Calculated properties

With r2SCAN, we obtain for an O atom (bonded to 1 In, 1 Ga and 1 Zn; 3.68 Å from the defect) at an O vacancy (charge 0; the missing O was bonded to 1 In, 1 Ga and 1 Zn; nearest metals Zn at 1.4 Å, Ga at 1.7 Å, In at 1.9 Å, Zn at 2.8 Å and Zn at 3.4 Å) in amorphous InGaZnO4 of low density (5.53 g/cm³) (remark: such values missed their lab check; a learned potential made the glass) a ¹⁷O C_Q of 4.10 MHz and an electric field gradient asymmetry parameter of 0.75.